Simulation summary

Formula, Symmetry, Case, Method, Lowest zone-center optical phonon frequency (negative if imaginary) [1/cm]
HfSi3C2Ge2, Pmm2, -, PET-MAD-S 1.6 (machine-learned potential), 52.23
Ga2BSbAs2, P3m1, -, DFT (r2SCAN), 59.05
CdI2-type magnesium bromide, P-3m1, (0001)-plane biaxial strain: +1%, PET-MAD-S 1.6+D3(BJ) (machine-learned potential), 98.03
SrRbBr2I, P4/mmm, -, PBE+D3(BJ), -36.64
Ag4LaCaGe4, C2/m, -, PET-OMAD-S (machine-learned potential), 53.43
Cs5Cl3Br2, Cmmm, -, vdW-DF-cx, 30.17
NiAl (nickel monoaluminide), R-3m, -, DFT (r2SCAN), 199.3
KMgBiH6, P3m1, -, MACE-MPA-0 (machine-learned potential), -313.2